First-principles data

| Crystal | Space group | Case | Method | Remark | Result |
|---|---|---|---|---|---|
| PtAl₂ (221) surface | Fm3̄m, #225 | outer planes as cut: Pt/Al2/Pt/Al2 at depths of 0.0/0.5/1.0/1.5 Å | r2SCAN+rVV10//rev-vdW-DF2 | not checked against measurements | γ_surf (at mid-range chemical potentials) 1.92 J/m2 |
| a-InGaZnO (In:Ga:Zn = 2:1:1) | - | O atom (of a hydroxyl; neighbours In at 2.24 Å (which has 5 O), In at 2.35 Å (6 O), In at 2.48 Å (4 O); H at 0.968 Å; 0.97 Å from the defect) at interstitial H (charge -1; as a hydroxyl; nearest metals In at 2.7 Å, In at 2.8 Å, In at 2.9 Å, Ga at 2.9 Å and Ga at 2.9 Å) | HSE06 ΔSCF on r2SCAN geometries | a learned potential made the glass; metals trap two of the electrons, and in HSE06 such forms are almost never as stable as charge +1; includes a lasting rearrangement of the glass; without the cell's charged background, about 0.2 eV higher per unit of positive charge | core-electron binding energy shift ΔCEBE of O 1s from the O mean in the defect-free film 1.56 eV |
| porous OSG (SiCOH) with CH3/Si = 2/3 (Si₂₇C₁₈O₄₅H₅₄ cell) | - | reaction Si-O + H2 → Si-H + H-O of one molecule with one Si-O bond, minimum over the sampled bonds of this type | r2SCAN+rVV10 | this method missed its lab check on reaction energies; the glass is a bond-switching model | energy of reaction from the separated gas molecule and glass, negative when energetically favored 0.95 eV |
| α-cristobalite SiO₂(101) surface with 4.9 single silanol groups per nm² | - | surface O atom (bonded to Si, and to Si of the adsorbate; 0.3 Å below the adsorbate-free surface's top heavy atom) beside the adsorbed product of the step O-H* + SiH2(NHtBu)2 → O-SiH2(NHtBu)* + tBuNH2, adsorbate coverage of 0.61 per nm² | r2SCAN+rVV10 | the product may have lower forms | oxygen–silicon bond length 1.60 Å; interatomic distance of the O-Si bond (substrate to adsorbate) 1.62 Å |
| hexagonal La₂O₃ | - | H in an interstitial position, chemical potentials referenced to the elemental phases | HSE06 | a lower state may be missing; not checked against measurements | ΔHf (EF = E_VBM + Eg/2) 0.01 eV; favored charge state for the Fermi level at the gap center 1 e; defect formation energy at the valence band maximum (q = +1) -2.63 eV |
| neutral N loss channel in DEA to gaseous HN₃ leaving N₂H⁻ as a loosely bound complex | - | parent molecule: hydrazoic acid | B2GP-PLYP-D3(BJ)//ωB97X-D3(BJ) | not checked against measurements | thermochemical threshold at 0 K 3.48 eV |
| initially clean amorphous InGaZnO₄ after adsorption of 6.0 HCl/nm² | - | periodic surface cell, 1.16 nm² in area | r2SCAN+rVV10 | a rebuilt layer, which a real surface needn't reach; from a provisional projection; one patch of a glass that a learned potential made | average ICOHP of the intact Zn–O back bonds before surface modification (lifted surface Zn bonded to 3 added Cl) -1.99 eV; mean ICOHP after surface treatment for the intact zinc–oxygen back bonds of a lifted surface Zn attached to 3 added Cl -1.56 eV |
| NiSi | Pnma, #62 | isolated [010] nanowire with a diameter of 0.8 nm, made, 14 atoms/cell, cell formula Ni₇Si₇, 300 K, I ∥ wire axis | r2SCAN | not checked against measurements; partly reconstructed from the ideal cut; magnetic here, unlike the bulk, perhaps spuriously; functionals differ widely on its moments; its moments gain little, and may vanish with more k-points | ballistic conductance at -0.2 eV relative to the Fermi level 3.36 G₀; ballistic conductance at -0.1 eV relative to the Fermi level 3.50 G₀; ballistic conductance at +0.1 eV relative to the Fermi level 4.28 G₀; ballistic conductance at +0.2 eV relative to the Fermi level 3.96 G₀ |